Simulation summary

SevenNet-0 (machine-learned potential) run on 2H-barium manganite in P6_3/mmc, (10-10) biaxial strain, ε = -2% (remark: not the ground state) finished: strain energy = 6.154 meV per atom, mean in-plane stress (negative in compression) = -3.511 GPa
PBEsol run on CdSnO3 in R32, +2.25% uniaxial strain along [1-100], other dimensions held finished: strain energy = 4.413 meV per atom, uniaxial tensile stress (negative in compression) = 5.117 GPa
SevenNet-l3i5 (machine-learned potential) run on CdZnSnO4 in Pmma, +3% [001] uniaxial strain, lateral dimensions fixed finished: strain energy = 6.660 meV per atom, uniaxial tensile stress (negative in compression) = 5.172 GPa
PBE run on In2GaSb3 in Cc, (010) biaxial strain, ε = +1% finished: strain energy = 1.541 meV per atom, mean in-plane stress (negative in compression) = 0.757 GPa
PBE+U run on Li2ZnOSe in P4/mmm, +2.4% uniaxial strain parallel to [100] finished: strain energy = 2.204 meV per atom, uniaxial tensile stress (negative in compression) = 2.228 GPa
r2SCAN+rVV10 run on ordered W0.5Mo0.5SSe in P-6m2, +2% uniaxial strain parallel to [1-100] finished: strain energy = 4.800 meV per atom, uniaxial tensile stress (negative in compression) = 3.909 GPa
PBE run on Ga6PAs2Sb3 in Pm, +1.5% uniaxial strain parallel to [001] finished: strain energy = 1.500 meV per atom, uniaxial tensile stress (negative in compression) = 1.306 GPa
PBEsol run on 4H-silicon carbide, sheared by +2.4% between the [11-20] and [1-100] axes finished: strain energy = 3.566 meV per atom, stress in shear = 4.604 GPa
PET-OMAD-S (machine-learned potential) run on zincblende gallium bismuthide, +0.5% uniaxial strain parallel to [110] finished: strain energy = 0.100 meV per atom, uniaxial tensile stress (negative in compression) = 0.209 GPa
PBEsol+D3 run on Na3AsP2H18 in P-3m1, (10-10) biaxial strain, ε = +1.5% (remark: doubtful: it includes the strain energy of another functional's geometry) finished: strain energy = 2.847 meV per atom
MACE-MPA-0 (machine-learned potential) run on TiCrCSi in R3m, -1.5% uniaxial strain parallel to [0001] finished: strain energy = 2.146 meV per atom, uniaxial tensile stress (negative in compression) = -3.795 GPa
PET-OMat-S (machine-learned potential) run on Nd2Li3Ag in R-3m, +3% uniaxial strain parallel to [0001] finished: strain energy = 2.053 meV per atom, uniaxial tensile stress (negative in compression) = 0.829 GPa